{"formula": "In6AlSb7", "sg": "Imm2", "case": "neutral Al interstitial, 28-atom cell, from the pure elements", "xc": "LDA", "remark": "doubtful: it includes the strain energy of another functional's geometry", "formation energy [eV]": 1.55}
{"formula": "SnTiO3", "sg": "P21/m", "case": "(010) surface, 3.7 Å film", "xc": "HSE", "surface energy per unit area [J m-2]": 0.30}